MgRu2P in Cmcm, orthorhombic
functional: r2SCAN
density: 7.49 g/cc
formation energy with respect to competing phases: 14 meV per atom
cohesive energy Ec: 4.93 eV atom⁻¹
Fermi-level density of states: 0.43 per eV per atom

LiSrP in P63/mmc
functional: r²SCAN+rVV10
density: 3.16 g/cc
formation energy with respect to competing phases: -72 meV per atom
cohesive energy Ec: 3.53 eV atom⁻¹

Ca3CePt4 in Pm, monoclinic
functional: r2SCAN
density: 9.36 g/cc
formation energy with respect to competing phases: -9 meV per atom
cohesive energy Ec: 5.17 eV atom⁻¹
Fermi-level density of states: 0.45 per eV per atom

Ta2VC2 in R-3m, rhombohedral
functional: PBEsol
density: 12.42 g/cc
formation energy with respect to competing phases: 69 meV per atom
Fermi-level density of states: 0.34 per eV per atom

ZnSnN2 in P3m1, trigonal
functional: r2SCAN
density: 7.23 g/cc
formation energy with respect to competing phases: 132 meV per atom
cohesive energy Ec: 3.53 eV atom⁻¹

CuNi9O10 in P-1, triclinic
functional: r2SCAN
density: 6.89 g/cc
formation energy with respect to competing phases: 23 meV per atom
cohesive energy Ec: 4.81 eV atom⁻¹

CuO2 in P4_2/mnm, tetragonal
functional: r2SCAN
density: 5.71 g/cc
cohesive energy Ec: 3.38 eV atom⁻¹
Fermi-level density of states: 0.602 per eV per atom

monoclinic FeAsO4
functional: r²SCAN+rVV10
density: 4.38 g/cc
formation energy with respect to competing phases: 29 meV per atom
cohesive energy Ec: 4.70 eV atom⁻¹
measured: density = 4.32 g/cm³ (monoclinic, single crystal, specific gravity)

CaHfN2 in P4_32_12, tetragonal
functional: r2SCAN
density: 7.66 g/cc
formation energy with respect to competing phases: 92 meV per atom
cohesive energy Ec: 6.23 eV atom⁻¹

GdSc2N3 in P-3m1
functional: r2SCAN
density: 6.32 g/cc
formation energy with respect to competing phases: 74 meV per atom
cohesive energy Ec: 6.38 eV atom⁻¹
Fermi-level density of states: 0.01 per eV per atom

ZrV2Se4 in C2/m, monoclinic
functional: r²SCAN+rVV10
density: 5.72 g/cc
formation energy with respect to competing phases: 47 meV per atom
cohesive energy Ec: 5.05 eV atom⁻¹
Fermi-level density of states: 0.10 per eV per atom

Sr2SiSe4 in Ama2, orthorhombic
functional: r²SCAN+rVV10
density: 4.35 g/cc
formation energy with respect to competing phases: 10 meV per atom
cohesive energy Ec: 4.39 eV atom⁻¹